Calculated properties

Q: What does HSE06 ΔSCF on r2SCAN+rVV10 geometries give for an N atom (in C6H17HfN3; bonded to 2 C and Hf, and to Si of the surface) of reacted Hf(NMe2)4 (split into C6H17HfN3 (on N and Si), H (on N) and C2H6N (on Si)) on clean β-Si₃N₄(101̄0) surface (coverage 0.76 per nm²) (remark: its lab check passed, but had no case like this; other products may be lower)?
A: The N 1s core-level binding energy (CLBE, from the surface's pre-adsorption vacuum level, aligned to one measured peak) is 405.90 eV and the N 1s BE shift from the substrate signal is 2.31 eV.

Task: estimate the DFT (r2SCAN) result for substitutional Pt on the Y site in rhombohedral YOF (remark: this charge state isn't settled).
Answer: closest platinum–oxygen distance, charge state +1 1.97 Å and distance of the Pt atom from the lattice site, charge +1 0.23 Å

Task: estimate the B3LYP-D4/C-PCM result for the first transition state of Ti-O bond breaking in the aqueous etching of TiO₂ by H₃PO₄ (modeled with the Ti(OH)₃-OTi(OH)₃ cluster) (no further explicit waters, etchant at 1 mol/L, a path on which the metal first binds the new group; at this point: Ti-O forms).
Answer: titanium–oxygen separation along the bond to the leaving group 1.818 Å, absolute value of the imaginary frequency 75 cm⁻¹, bond-forming Ti–O distance 2.794 Å and forming bond–leaving group bond angle 79 °

Task: estimate the DFT (r2SCAN) result for an In atom (bonded to 6 O; 2.79 Å from the defect) at interstitial H (charge +1; as a hydroxyl; nearest metals Ga at 2.5 Å, In at 2.6 Å, Ga at 2.6 Å, Ga at 2.7 Å and In at 2.8 Å) in In-Ga-O in the amorphous phase (In:Ga at. ratio 1:5) (remark: such values missed their lab check, which had only other elements; a learned potential made the glass).
Answer: quadrupole coupling constant C_Q of ¹¹⁵In 138 MHz and quadrupolar asymmetry 0.89

Task: estimate the rev-vdW-DF2 result for N₂ on Ru(0001) precovered with C(CH2)3 (trimethylenemethane) at 2.9 per nm² (1.02 nm² cell, tmm: trimethylenemethane).
Answer: net adsorbate charge (Bader partitioning of the electron density) -0.36 e, ΔWF on adsorption 0.26 eV and upper end of the adsorbate's harmonic vibrational spectrum 2034 cm⁻¹

Q: What does rev-vdW-DF2 give for the band of the bend of OH bonded to Si (one mode per cell) at the reacting site before the step O-H* + (O)2MoCl3* → (O)3MoCl2* + HCl (earlier: MoCl5 binds at O-H and loses Cl as HCl, then the grafted group loses Cl as HCl to another O-H) on a-SiO₂ (4.1 OH/nm²) (1.5 nm² cell) (remark: not checked against measurements; one small patch, and a learned potential made the glass)?
A: The integrated IR absorption intensity per cell, polarised along the surface normal is 22 km/mol.

Task: estimate the r2SCAN+rVV10 result for the reaction Mg-O + H2 → Mg-H + H-O of one molecule with one Mg-O bond in glassy MgSiO₃ (at one 2.21 Å bond picked as typical, with the attacked Mg bonded to 5 O, and the leaving O to 2 Si and 1 Mg at angles of 90° and 120° to the bond) (remark: a learned potential made the glass; other bonds change too).
Answer: ZPE correction to the energy of the reactant complex (relative to the isolated molecule and pristine glass) 0.08 eV and change in zero-point energy on reaction (from the free molecule and the empty glass) 0.19 eV

Task: estimate the HSE06 + one-dimensional multiphonon theory result for a C–H defect pair (C_Si–Hᵢ) in zinc blende Si₀.₅Ge₀.₅ (an ordered alloy, net spin 0 μB at charge +1 and 1 μB at charge 0) (remark: the same atoms are lower as another defect; such values missed their lab check badly, and real capture can be far faster).
Answer: hole capture cross section by direct multiphonon emission at 300 K for the defect in charge state 0 5.2e-15 cm², hole capture cross section by direct multiphonon emission at 150 K for the defect in charge state 0 8.6e-15 cm², hole capture cross section by direct multiphonon emission at 450 K for the defect in charge state 0 3.7e-15 cm², hole capture coefficient C_p at 300 K by direct multiphonon capture, initial charge state 0 9e-08 cm³/s and apparent activation energy E_σ for hole capture at charge 0, from the cross-section near 300 K -0.02 eV

Task: estimate the RPBE ΔSCF on r2SCAN+rVV10 geometries result for a surface Al atom (bonded to 6 Ni and 2 Al, and to O of the adsorbate; 0.2 Å above the adsorbate-free surface's top heavy atom) beside intact adsorbed WOCl4 on bare (110) face of NiAl (coverage 1.08 per nm²) (remark: its lab check passed, but had no case like this; partly dissociated, with a bond stretched by over 18%).
Answer: Al 2p3/2 BE shift from the substrate signal 0.43 eV

Q: What does DFT (r2SCAN) give for an O atom (neighbours In at 2.08 Å (which has 5 O), In at 2.09 Å (5 O), Zn at 2.18 Å (5 O), In at 2.38 Å (5 O); 1.88 Å from the defect) at an O vacancy (charge +2; the missing O was bonded to 2 In and 1 Zn; nearest metals Zn at 2.3 Å, In at 2.3 Å, In at 2.5 Å, Zn at 3.0 Å and Zn at 3.1 Å) in In-Zn-O in the amorphous phase (In:Zn at. ratio 5:1) (remark: such values missed their lab check; a learned potential made the glass; the sign means little, as η is near 1)?
A: The C_Q(¹⁷O) is -3.46 MHz and the quadrupolar asymmetry is 0.98.

Q: What does ωB97M-V/C-PCM//B3LYP-D4 give for aqueous-phase scission of the titanium–oxygen bond in Ti(OH)₂F-OTi(OH)₃ (a molecular model for TiO₂) by the OH⁻ ion (3 further explicit waters, etchant at 1 mol/L, hydrolysis) (remark: this method missed its lab check; includes the metal's uptake of water; the metal may hold too few waters; forms with a further bridge, which can be much lower, were left out)?
A: The free energy of the pre-reaction complex with respect to the isolated reactants at 25 °C is -65.0 kJ/mol and the Gibbs free energy of activation for Ti–O bond cleavage at 25 °C relative to the separated reactants is -34.7 kJ/mol.

Q: What does RPBE//rev-vdW-DF2 give for adsorbed CH₂CCHC(CH₂)O on the Al/Cu-terminated (001) facet of the η2 phase of CuAl (lattice parameters a > c > b) (remark: the same calculation in rev-vdW-DF2 missed its lab check)?
A: The ΔE_f (vs. CH₄(g), H₂O(g), H₂(g)) is 6.34 eV.

Task: estimate the r2SCAN on HSE06 geometries result for an Al–Fe defect pair (Al_Ga–Fe_Ga) in β-Ga₂O₃ (charge +1, spin 2, on the Ga site with 6 O at a mean 2.00 Å and the Ga site with 6 O at a mean 2.00 Å, about C1 symmetry, nucleus: Ga with 4 O at 1.82 to 1.90 Å, 3.29 Å from the atom with the most spin) (remark: the ground state is unsure).
Answer: ⁶⁹Ga nuclear quadrupole coupling eQV_zz/h 20.3 MHz and spin-up minus spin-down electron count in the atom's Voronoi cell 0.006 electrons

Q: What does HISS give for a gallium dangling bond back-bonded to three N atoms with an S atom added, near the interface of Si₃N₄ on the polar faces of GaN (0.6 Å into the GaN from interface 1, the Ga face, (0001), of GaN against Si3N4) (remark: one site in one model; the site was built around H, so may be tight; a lower structure may be missing; the passivant also bonds to other atoms; its rebonding leaves an atom further out short of a bond; not checked against measurements)?
A: The E_bind of S (isolated-atom reference, positive = stable against loss of the atom), same charge +1 with and without the atom is 2.09 eV and the E_bind(S) (isolated-atom reference, exothermic positive, E_F at midgap of GaN) is 2.09 eV.

Q: What does PBE0-D3(BJ)/SMD//B3LYP-D4 give for Si–N bond cleavage by aqueous HF₂⁻ in the silicon nitride cluster model Si(NH₂)₃-NH₂ (4 further explicit waters, etchant at 1 mol/L, associative path) (remark: this method missed its lab check)?
A: The free energy of the pre-reaction complex with respect to the isolated reactants at 25 °C is 0.4 kJ/mol, the ΔG of TS1 for Si-F bond formation at 25 °C with respect to the separate reactants is 31.4 kJ/mol, the G(adduct intermediate) − G(separated reactants) at 25 °C is -28.9 kJ/mol, the G(TS2) − G(separated reactants) for the Si–N bond-breaking step at 25 °C is -1.5 kJ/mol and the product-complex free energy at 25 °C, referenced to the free reactants is -72.9 kJ/mol.

Q: What does DFT (r2SCAN) give for a Mg–Be defect pair (Mg_Ga–Beᵢ) in GaN (charge +1, Cs symmetry, local vibrational mode: the 2nd highest of 8)?
A: The vibrational frequency in the harmonic approximation is 808 cm⁻¹.